Calculated properties

- reaction Cu(P(CH3)3)(acac)* → Cu(P(CH3)3)* + acac* on Al-terminated θ-CuAl2(001) precovered with 10.9 Al per nm², 1.83 nm² cell, acac: acetylacetonate: harmonic transition-state theory on r²SCAN+rVV10//rev-vdW-DF2 (remark: the same calculation in rev-vdW-DF2 missed its lab check on clean surfaces' barriers; the surface itself rearranges; an adsorbed state may be short-lived; it may split as it lands; the saddle has no imaginary mode on a rigid slab; an earlier saddle may be higher) decadic logarithm of the forward rate coefficient in s⁻¹ at 200 °C 12.3, decadic logarithm of the forward rate coefficient in s⁻¹ at 300 °C 12.3, decadic logarithm of the forward rate coefficient in s⁻¹ at 400 °C 12.3
- α-cristobalite SiO2(101) surface with 4.9 single silanol groups per nm², band of the bend of OH bonded to Si (mixed with the Si-O stretch of OH bonded to Si; 2 modes per cell) at the reacting site after the step O-HfI3* + H2O → O-HfI2(OH)* + HI (earlier: HfI4 binds at O-H and loses I as HI), in-plane cell area of 1.6 nm²: rev-vdW-DF2 (remark: not checked against measurements; the product may have lower forms) out-of-plane IR intensity per cell 120 km/mol
- diamond-cubic Ge (Fd-3m), B on Ge's site next to N on Ge's site, at the measured lattice, charge 0, C3v symmetry, local vibrational mode: the 2nd highest of 3, 2-fold degenerate: r²SCAN kinetic energy distribution (KED) fraction for the N atom in the defect 0.92, squared amplitude of the normalized mass-weighted eigenvector on a Ge atom 1.96 Å from the defect N, largest of 3 such values 0.03, fraction of the mode's kinetic energy on a Ge atom 1.96 Å from the defect's N atom (2nd largest fraction among 3 such atoms) 0.02, kinetic energy fraction of the mode localised on the 3rd largest contributor of the 3 Ge neighbours at 1.96 Å from the defect N 0.02
- HfSiO4 (I41/amd), N on O's site next to P on Si's site, charge -2, atom: P with 1 N at 1.56 Å, 2 O at 1.63 Å and 1 Si at 2.29 Å, part of the defect: r²SCAN ΔSCF (remark: such values missed their lab check, which had only other elements) ΔE_B(P 2p) relative to P_Si (q = +1) -4.23 eV, initial-state component of the P 2p XPS chemical shift, referenced to phosphorus substituting for silicon in the +1 charge state -3.68 eV, core-hole screening contribution to the P 2p binding-energy shift with respect to substitutional P_Si with charge +1 -0.55 eV
- heavily doped Ge (Fd-3m) with O substituting for 1.56% of the host atoms (6.8×10²⁰ cm⁻³), periodic array of neutral dopants, at the undoped r2SCAN lattice, site symmetry mm2, no spin-orbit coupling, conduction band edge taken at L: HSE06 on r²SCAN geometries (remark: not checked against measurements; another form is close in energy, and other methods may prefer it) shift on doping of the fourth-lowest level into which the conduction band edge splits 0.190 eV, weight in the spectral function of the fourth-lowest split conduction-band-edge level 28 %
- monoclinic ZrO2 (P21/c), Ga on Zr's site next to Sc on Zr's site, charge -1, spin 1/2, about C1 symmetry, nucleus: O with 3 Zr at 2.05 to 2.20 Å, 2.73 Å from the atom with the most spin: DD-PBE0 on HSE06 geometries (remark: this charge is never the stable one) isotropic part of the ¹⁷O hyperfine tensor -9.55 MHz, ¹⁷O anisotropic HFCC A_aniso (A∥ = A_iso + 2A_aniso) -8.19 MHz, site spin magnetisation (Voronoi-cell integration) 0.046 electrons
- Pt(CH3)2(CO)2(ads) → Pt(CH2)(CH3)(CO)2(ads) + H(ads) on the Pt(111) surface: harmonic transition-state theory on r²SCAN+rVV10//rev-vdW-DF2 (remark: the same calculation in rev-vdW-DF2 missed its lab check on barriers) decadic logarithm of the forward rate coefficient in s⁻¹ at 200 °C 6.4, decadic logarithm of the forward rate coefficient in s⁻¹ at 300 °C 7.5, decadic logarithm of the forward rate coefficient in s⁻¹ at 400 °C 8.2, log10 of the reaction probability per incident gas molecule at 300 °C 0.0
- amorphous In-Ga oxide (In:Ga = 1:1), O atom (bonded to 1 In and 2 Ga; 3.22 Å from the defect) at interstitial H (charge +1; as a hydroxyl; nearest metals Ga at 2.4 Å, Ga at 2.5 Å, Ga at 2.5 Å, Ga at 2.6 Å and In at 3.2 Å): r²SCAN (remark: not checked against measurements; a learned potential made the glass; without the cell's charged background, about 0.2 eV higher per unit of positive charge; with the core hole its sign may differ) initial-state contribution to the O 1s binding energy shift from the average over O atoms in the defect-free film -0.28 eV, O 1s binding energy shift in the initial-state approximation, relative to the same atom without the defect 0.00 eV
- β-Ga2O3, tin-magnesium pair (SnGa–MgGa), lowest-energy configuration for each charge state: HSEsol (remark: not checked against measurements) ε(+1/0) − E_v 0.42 eV, pressure coefficient of ε(+1/0) − E_V -7 meV/GPa, shift per unit pressure of the (+1/0) trap depth measured from the conduction band edge, E_C − E_T 51 meV/GPa
- H added to a regular Si-Si bond near the interface of SiO2 on unstrained Si0.5Ge0.5(001), 0.7 Å from interface 2 on the Si0.5Ge0.5 side: r²SCAN (remark: one site in one model; shallow levels aren't counted; the passivant doesn't stay bonded at the defect) equilibrium charge state with E_F = E_VBM of Si0.5Ge0.5 1 e, stable charge state for the Fermi level at the Si0.5Ge0.5 conduction band minimum -1 e
- amorphous In-Zn mixed oxide with a molar In-to-Zn ratio of 1:2, In atom (bonded to 6 O at 2.16 to 2.51 Å), sample 3, generated by quenching, no defect introduced: LAK on r²SCAN geometries (remark: such values missed their lab check, which had only other elements; a learned potential made the glass) ¹¹⁵In quadrupolar coupling constant C_Q 166 MHz
- otherwise hydrogen-terminated Ge(001) 2x1 surface, reaction B2H6(g) → BH3* + BH3(g) (dissociative adsorption; one BH3 stays on the B atom) at the two atoms of one dimer (bare Ge and bare B), A = 2.56 nm² per surface cell: HSE06-D3(BJ)//r²SCAN+rVV10 (remark: r2SCAN+rVV10 missed its lab check on barriers; a higher saddle may lie on the way; no saddle was found) ΔE‡ (from the start of the path) 0.66 eV
- gaseous ClF3, name: chlorine trifluoride: G0W0@ωB97X-D3(BJ)//ωB97X-D3(BJ) ionisation energy of occupied level 1, counted from the highest, degenerate levels grouped 12.9 eV, ionisation energy of occupied level 2, counted from the highest, degenerate levels grouped 14.1 eV, ionisation energy of occupied level 3, counted from the highest, degenerate levels grouped 15.0 eV, ionisation energy of occupied level 4, counted from the highest, degenerate levels grouped 15.6 eV, ionisation energy of occupied level 5, counted from the highest, degenerate levels grouped 16.4 eV, ionisation energy of occupied level 6, counted from the highest, degenerate levels grouped 17.7 eV
- hydroxyl-terminated α-Al2O3(0001) at a bridging OH coverage of 15.3 nm⁻², O atom (in C5O5W; bonded to C; 5.6 Å above the adsorbate-free surface's top heavy atom) of the adsorbed product of the step W(CO)6 → W(CO)5* + CO, at a coverage of 0.73/nm²: PBEsol ΔSCF on r²SCAN+rVV10 geometries (remark: its lab check passed, but had no case like this; the product may have lower forms) O 1s binding energy (referenced to the vacuum level of the adsorbate-free surface, calibrated to one measured line) 536.93 eV, O 1s binding energy shift relative to the substrate peak 2.59 eV
- Ge-doped InGaZnO4 (R3m, 4% of Zn sites, 4.9×10²⁰ cm⁻³), Ga and Zn on separate crystal planes, periodically arranged neutral dopants, cell fixed to the undoped r2SCAN one, spin-orbit interaction omitted: TASK on r²SCAN geometries (remark: not checked against measurements) rigid-band E_F − E_CBM of the pure host at equal electron concentration 1.051 eV, rigid-band density of states at the Fermi level of the undoped host at the same electron concentration 1.7e+21 per eV per cm³
- gas-phase dissociative ionization of SiCl2(thf) forming atomic Cl⁺ and the neutral THF adduct SiCl(thf) plus 2 e⁻, thf: tetrahydrofuran: CCSD(T)//ωB97X-D3(BJ) (remark: not checked against measurements) thermochemical threshold E_th(0 K) 17.33 eV
- gas-phase ligand exchange Ru(CH2CHCH2)2(cod) + Si2H6 ⟶ RuH(CH2CHCH2)(cod) + CH2CHCH2SiH2SiH3, cod: 1,5-cyclooctadiene: r²SCAN-D4//ωB97X-D3(BJ) (remark: not checked against measurements) molar reaction enthalpy Δ_rH at T = 298 K 66.6 kJ/mol
- clean Cu2O(111), intact adsorbed pyridine, at a coverage of 0.81/nm²: r²SCAN on r²SCAN+rVV10 geometries (remark: another termination may be more stable; the surface is metastable, as it has a lower form; includes a rearrangement of the slab) vacuum level (VL) shift due to the adsorbate, referenced to the adsorbate-free surface -1.42 eV
- 3C-SiC (F-43m), Pt on Si's site, in its lowest form at each charge: r²SCAN (remark: the spin is unsure; not checked against measurements) ε(0/-1) − E_v 1.42 eV, pressure coefficient of ε(0/-1) − E_V 5 meV/GPa, shift per unit pressure of the (0/-1) trap depth measured from the conduction band edge, E_C − E_T -8 meV/GPa
- a shorted capacitor of polar (Pca21) Hf0.5Zr0.5O2 (001) between RuAl(110) electrodes, 8 cation planes thick, ordered alloy, CsCl-type RuAl strained to fit the film, abrupt single-domain model, polarization counted from cubic fluorite, with 1/2 O removed for each outermost cation at its top interface, polarized toward the top interface, planes counted from the interface that the polarization points away from: r²SCAN+rVV10 (remark: not checked against measurements) electronic density of states D(E_F) in cation layer 1 0.077 per eV per cation, electronic density of states D(E_F) in cation layer 2 0.0037 per eV per cation, electronic density of states D(E_F) in cation layer 3 0.00030 per eV per cation, electronic density of states D(E_F) in cation layer 4 2.5e-05 per eV per cation, electronic density of states D(E_F) in cation layer 5 5.9e-05 per eV per cation, electronic density of states D(E_F) in cation layer 6 0.00092 per eV per cation
- amorphous In-Ga mixed oxide with a molar In-to-Ga ratio of 1:2, O atom (bonded to 2 In and 1 Ga at 1.86 to 2.14 Å), sample 8, generated by quenching, no defect introduced: r²SCAN with semicore states (remark: such values missed their lab check; a learned potential made the glass) ¹⁷O quadrupole coupling constant (C_Q) 6.08 MHz
- bare Rh(111) surface, ordered monolayer of the amine C4H11N (R-NH2 → RNH2*, R = butyl), packing density 5.36 molecules/nm², 1 per supercell: rev-vdW-DF2 (remark: this kind of calculation missed its lab check; such tilts were far too large) polar angle of the tail axis measured from the substrate normal 5 degrees
- pristine (110) surface of rutile SnO2, ordered monolayer of the carboxylic acid C12H24O3 (R-COOH → RCOO* + H*, R = 11-hydroxyundecyl, H* on a surface anion), packing density 2.33 molecules/nm², 1 per supercell: rev-vdW-DF2 (remark: this kind of calculation missed its lab check; sensitive to the slab's thickness) d_SAM (top uncoated-surface atom to top adsorbate atom, excl. H) 7.9 Å
- Mg-doped Σ13 (510)[001] symmetric tilt grain boundary in fcc Al, solute swapped for an Al atom 2.7 Å from the plane of the boundary, one per 1.22 nm² of boundary area: r²SCAN (remark: this method missed its lab check) E_seg relative to a substitutional site in bulk Al (negative if bound) -0.08 eV